Simulation summary

PBEsol on HSE06 geometries run on cubic boron nitride in #216, B-on-N antisite defect (BN), S = 1/2 center, net charge -1, symmetry ~C3v finished: net spin magnetization summed over all B sites = 0.76 electrons, net spin magnetization summed over all N sites = 0.24 electrons